{"formula": "tetragonal Pd3Cr", "sg": "I4/mmm, No. 139", "xc": "r2SCAN+SOC", "electronic density of states near the Fermi level (within about 0.2 eV) [states/eV per atom]": 1.236, "largest local spin magnetic moment μ_spin [μB]": 3.519, "maximum absolute site-resolved orbital moment m_orb [μB]": 0.036}
{"formula": "orthorhombic Ir2FeV", "sg": "Pmmm, No. 47", "xc": "GGA-PBEsol", "electronic density of states near the Fermi level (within about 0.2 eV) [states/eV per atom]": 1.050, "average Fermi velocity [10⁵ m/s]": 3.421, "degree of spin polarisation around E_F [%]": -0.24, "polycrystalline shear modulus in the Voigt-Reuss-Hill approximation [GPa]": 144.1, "polycrystalline Young's modulus (Hill) [GPa]": 366.8, "largest local spin magnetic moment μ_spin [μB]": 2.195}
{"formula": "Zr2Mn", "sg": "I4/mmm", "xc": "LDA", "electronic density of states near the Fermi level (within about 0.2 eV) [states/eV per atom]": 1.211, "average Fermi velocity [10⁵ m/s]": 2.642}
{"formula": "tetragonal NiGe", "sg": "I4/mmm, No. 139", "xc": "BEEF-vdW", "electronic density of states near the Fermi level (within about 0.2 eV) [states/eV per atom]": 0.539, "average Fermi velocity [10⁵ m/s]": 4.985, "relative energy vs. the P213 polymorph [meV per atom]": -4.80}
{"formula": "tetragonal Al5Ir2Nb", "sg": "I4/mmm, No. 139", "xc": "SCAN+rVV10", "electronic density of states near the Fermi level (within about 0.2 eV) [states/eV per atom]": 0.085}
{"formula": "orthorhombic FeHfH", "sg": "Pmma, No. 51", "xc": "GGA-PBEsol", "electronic density of states near the Fermi level (within about 0.2 eV) [states/eV per atom]": 0.440, "degree of spin polarisation around E_F [%]": 34.37, "largest local spin magnetic moment μ_spin [μB]": 1.106, "magnetocrystalline anisotropy energy (positive for an easy axis) [meV per atom]": -0.024, "MAE per unit volume (positive for easy-axis anisotropy) [MJ/m³]": -0.349, "orbital moment m_orb of the most strongly magnetic element [μB]": 0.039}
{"formula": "orthorhombic Ta2TiGe6", "sg": "C222, No. 21", "case": "uniaxially strained by +1.6% along [001]", "xc": "GGA-PBEsol", "electronic density of states near the Fermi level (within about 0.2 eV) [states/eV per atom]": 0.272, "applied uniaxial stress (σ > 0 for tension) [GPa]": 5.615}
{"formula": "monoclinic IrFeV4Ta2", "sg": "Pm, No. 6", "case": "uniaxially strained by +1% along [010]", "xc": "GGA-PBEsol", "electronic density of states near the Fermi level (within about 0.2 eV) [states/eV per atom]": 0.707, "total energy per atom referenced to zero strain [meV per atom]": 1.771, "applied uniaxial stress (σ > 0 for tension) [GPa]": 3.918}
{"formula": "orthorhombic MnCu3Se2S2", "sg": "Cmm2, No. 35", "xc": "optB88-vdW", "electronic density of states near the Fermi level (within about 0.2 eV) [states/eV per atom]": 0.377, "degree of spin polarisation around E_F [%]": 97.69, "largest local spin magnetic moment μ_spin [μB]": 2.408}
{"formula": "NiRu7", "sg": "P-6m2", "case": "-1.5% biaxial strain in the (10-10) plane, other dimensions held", "xc": "r²SCAN", "electronic density of states near the Fermi level (within about 0.2 eV) [states/eV per atom]": 1.049, "total energy per atom referenced to zero strain [meV per atom]": 15.67, "direction-averaged in-plane stress σ_ip (positive for tension) [GPa]": -12.69}
{"formula": "orthorhombic AgPtIr2W4", "sg": "Pmm2, No. 25", "case": "-1% (001) biaxial strain", "xc": "r2SCAN-L", "electronic density of states near the Fermi level (within about 0.2 eV) [states/eV per atom]": 0.526}
{"formula": "hexagonal CuNiPdY3Si3", "sg": "P-6, No. 174", "xc": "r²SCAN", "electronic density of states near the Fermi level (within about 0.2 eV) [states/eV per atom]": 0.283, "polycrystalline shear modulus in the Voigt-Reuss-Hill approximation [GPa]": 59.32, "polycrystalline Young's modulus (Hill) [GPa]": 151.3, "second-order elastic constant C11 [GPa]": 170.2, "second-order elastic constant C12 [GPa]": 70.50, "second-order elastic constant C13 [GPa]": 84.69}
{"formula": "monoclinic Pd3RuGe4", "sg": "Pm, No. 6", "case": "+3% (001) biaxial strain, out-of-plane dimension fixed", "xc": "LDA", "electronic density of states near the Fermi level (within about 0.2 eV) [states/eV per atom]": 0.425}
{"formula": "Pt2Si", "sg": "Fm-3m", "xc": "GGA-PBEsol", "electronic density of states near the Fermi level (within about 0.2 eV) [states/eV per atom]": 0.577, "average Fermi velocity [10⁵ m/s]": 5.053}
{"formula": "IrNiCu3Al5", "sg": "P4mm", "xc": "r²SCAN", "electronic density of states near the Fermi level (within about 0.2 eV) [states/eV per atom]": 0.285, "second-order elastic constant C12 [GPa]": 137.0, "second-order elastic constant C44 [GPa]": 118.8}
{"formula": "cubic LaMg2Sr", "sg": "Fm-3m, No. 225", "xc": "HSE12", "electronic density of states near the Fermi level (within about 0.2 eV) [states/eV per atom]": 0.679, "average Fermi velocity [10⁵ m/s]": 5.050}
{"formula": "alpha-AuTi", "xc": "WC", "electronic density of states near the Fermi level (within about 0.2 eV) [states/eV per atom]": 0.528, "average Fermi velocity [10⁵ m/s]": 3.952}
{"formula": "LaPd5", "sg": "F-43m", "case": "on the lattice of LaCu5", "xc": "vdW-DF-cx", "electronic density of states near the Fermi level (within about 0.2 eV) [states/eV per atom]": 0.737}
{"formula": "orthorhombic KAsTe3", "sg": "Immm, No. 71", "xc": "LDA", "electronic density of states near the Fermi level (within about 0.2 eV) [states/eV per atom]": 0.536}
{"formula": "tetragonal PdRhP", "sg": "P4/nmm, No. 129", "xc": "r2SCAN+rVV10", "electronic density of states near the Fermi level (within about 0.2 eV) [states/eV per atom]": 0.161}
{"formula": "orthorhombic WAs", "sg": "Pnma, No. 62", "xc": "GGA-PBEsol", "electronic density of states near the Fermi level (within about 0.2 eV) [states/eV per atom]": 0.442}
{"formula": "tetragonal AgNb3", "sg": "P4/nmm, No. 129", "xc": "r²SCAN", "electronic density of states near the Fermi level (within about 0.2 eV) [states/eV per atom]": 0.792}
{"formula": "alpha-Sn", "sg": "Fd-3m, No. 227", "case": "under +3% shear between [001] and [110]", "xc": "SCAN", "electronic density of states near the Fermi level (within about 0.2 eV) [states/eV per atom]": 0.079, "total energy per atom referenced to zero strain [meV per atom]": 2.185, "σ_shear [GPa]": 0.740}
{"formula": "tetragonal AgNiTi4", "sg": "P4/mmm, No. 123", "case": "+1% (110) biaxial strain", "xc": "GGA-PBEsol", "electronic density of states near the Fermi level (within about 0.2 eV) [states/eV per atom]": 0.710, "total energy per atom referenced to zero strain [meV per atom]": 1.554, "direction-averaged in-plane stress σ_ip (positive for tension) [GPa]": 1.581}